{"compound": "rhombohedral Ni2Cu2Zn", "space_group": "R-3m", "method": "PET-OMat-S (machine-learned potential)", "cell volume per atom [Å3/atom]": 12}
{"compound": "rhombohedral BaPb2Sc4O9", "space_group": "R-3m", "method": "AM05", "remark": "doubtful: it includes the strain energy of another functional's geometry", "formation energy from the elements [eV atom⁻¹]": -2.8}
{"compound": "orthorhombic Ag2UO4", "space_group": "Cmmm", "method": "r2SCAN+D3(BJ)", "electron effective mass m* [m_0]": 4.48}
{"compound": "hexagonal ZrCo5", "space_group": "P6/mmm", "method": "DFT-HSE06", "calculated band-gap energy [eV]": 0.0}
{"compound": "RhPd3", "space_group": "Pmmn", "system": "on the lattice of RhNi3", "method": "DFT-PBEsol", "Debye temperature derived from elastic moduli [K]": 464.0}
{"compound": "BaRuO4", "space_group": "I41/amd", "method": "SevenNet-l3i5 (machine-learned potential)", "incompressibility [GPa]": 46}
{"compound": "orthorhombic AuPdNiGa", "space_group": "Pmmm", "method": "DFT-PBEsol", "remark": "doubtful: it relaxed to a cell whose proportions differ from the given one's by over 8%", "cell volume per atom [Å3/atom]": 14}
{"compound": "Hf2CoSi2", "space_group": "C2/m", "system": "+3% biaxial strain in the (001) plane", "method": "SevenNet-0 (machine-learned potential)", "cell volume per atom [Å3/atom]": 16}